Calculated properties

Calculations on Cs2Te3 (Immm) with DFT (PBEsol) yield a V/N of 41.8 Å³ per atom.